formula, symmetry, system, theory, result
Rh2ZnGe, Fm-3m, "(110) surface, 8.4 Å film", DFT-PBEsol, DOS within ~0.2 eV of E_F 0.511 states/eV per atom
Ni₅Si₂, Cccm, "(010)-oriented surface, 11.0-Å-thick slab", hybrid DFT (HSE06), DOS within ~0.2 eV of E_F 0.370 states/eV per atom
ScNbCo₂, P4/mmm, "(110)-oriented surface, 6.4-Å-thick slab", PBEsol+SOC, DOS within ~0.2 eV of E_F 0.728 states/eV per atom; largest on-site spin moment 0.503 Bohr magnetons; largest magnitude of the atomic orbital moment μ_L 0.030 Bohr magnetons
MgScS₂, R-3m, "(11-20)-oriented surface, 9.0-Å-thick slab", DFT (r2SCAN), DOS within ~0.2 eV of E_F 0.545 states/eV per atom